| Compound | Case | Functional | Remark | Core-level F 1s binding energy (from the vacuum level of the adsorbate-free surface, calibrated to one measured line) [eV] |
|---|---|---|---|---|
| hydroxylated monoclinic HfO2 (-111) facet with 2.3 terminal OH and 2.3 μ-OH groups per nm² | F atom (bonded to Ta; accepting an H bond from O; one of 3 alike) of intact adsorbed TaF5, θ = 0.76 nm⁻² | HSE06 ΔSCF on r²SCAN+rVV10 geometries | its lab check passed, but had no case like this; partly dissociated, with a bond stretched by over 18%; a bond of the surface opens | 690.10 |